Crystal  System  Method  Remark  Result
clean W(110) surface  reaction HfCl4 → HfCl4* (between the inhibitors) at a full inhibitor layer of (dimethylamino)trimethylsilane (bound by SiMe3(NMe2) → SiC5H14N* + ½ H2; 2.0 per nm²), 1.48 nm² slab cell, gas phase at 10 Pa  transition-state theory on rev-vdW-DF2//r2SCAN+rVV10  not checked against measurements; from a constrained structure, not a true saddle; the inhibitors move aside, over an unknown barrier; the top may be a constrained point on the way into the layer; with estimated vibrations  Arrhenius activation energy referenced to the adsorbed state at 250 °C 0.45 eV
amorphous HfO₂ with 6.7 OH per 100 Å² of surface  reaction Hf(NMe2)4 → HfC8H24N4(H)* (in which the surface's O-H bond parts, with what it took from the surface in brackets; Hf(NMe2)4 = tetrakis(dimethylamido)hafnium) at a full inhibitor layer of p-toluidine (bound by toluidine + OH* → C7H8N* + H2O; 4.2 per nm²), 1.19 nm² slab cell, gas phase at 10 Pa  transition-state theory on rev-vdW-DF2//r2SCAN+rVV10  not checked against measurements; a higher saddle may lie on the way; one patch of a glass that a learned potential made; with estimated vibrations  Arrhenius activation energy referenced to the adsorbed state at 250 °C 3.14 eV; common logarithm of the forward reaction rate coefficient (per second, from the adsorbed state) at 250 °C -20.3; log10 of forward reaction events per site per second at 250 °C, disregarding the reverse reaction -30.8
bare (100) face of TiN  reaction Ru(tmm)(CO)3 → Ru(tmm)(CO)2* + CO* (Ru(tmm)(CO)3 = tricarbonyl(trimethylenemethane)ruthenium) at a full inhibitor layer of 1-octanethiol (bound by OctSH → C8H17S* + ½ H2; 5.6 per nm²), 1.78 nm² slab cell, gas phase at 10 Pa  transition-state theory on r2SCAN+rVV10  not checked against measurements; from a constrained structure, not a true saddle; with estimated vibrations  Arrhenius activation energy referenced to the adsorbed state at 250 °C 6.64 eV; log10 of the prefactor of the reaction from the adsorbed state in s⁻¹ at 250 °C 11.3; common logarithm of the forward reaction rate coefficient (per second, from the adsorbed state) at 250 °C -52.6; log10 of the reactive sticking coefficient at 250 °C -68.3
bare Ru(0001)  reaction Ru(EtCp)2 → C14H17Ru* + H* (by C-H scission; Ru(EtCp)2 = bis(ethylcyclopentadienyl)ruthenium) at a full inhibitor layer of 1,3-diisopropylimidazol-2-ylidene (bound by IiPr → C9H15N2* + ½ H2; 1.9 per nm²), less one molecule per cell,, 1.57 nm² cell, gas at 10 Pa  transition-state theory on r2SCAN+rVV10  not checked against measurements; with estimated vibrations  Arrhenius activation energy referenced to the adsorbed state at 250 °C 0.05 eV; log10 of the prefactor of the reaction from the adsorbed state in s⁻¹ at 250 °C 13.1; common logarithm of the forward reaction rate coefficient (per second, from the adsorbed state) at 250 °C 12.6; log10(k_rev/s⁻¹) at 250 °C 3.8; log10 of the reactive sticking coefficient at 250 °C 0.0
α-cristobalite SiO2(101) with 4.9 single silanols per nm²  reaction O-H* + Ru(tmm)(CO)3 → O-Ru(CO)3(tmm·H)* (Ru(tmm)(CO)3 = tricarbonyl(trimethylenemethane)ruthenium) at a full inhibitor layer of (dimethylamino)trimethylsilane (bound by SiMe3(NMe2) + H* → SiC3H9* + C2H7N; 2.5 per nm²), less one molecule per cell,, 1.63 nm² cell, gas at 10 Pa  transition-state theory on optB88-vdW//r2SCAN+rVV10  not checked against measurements; with estimated vibrations  Arrhenius activation energy referenced to the adsorbed state at 250 °C 1.10 eV; common logarithm of the forward reaction rate coefficient (per second, from the adsorbed state) at 250 °C 1.6; log10(k_rev/s⁻¹) at 250 °C 2.9; log10 of forward reaction events per site per second at 250 °C, disregarding the reverse reaction -3.8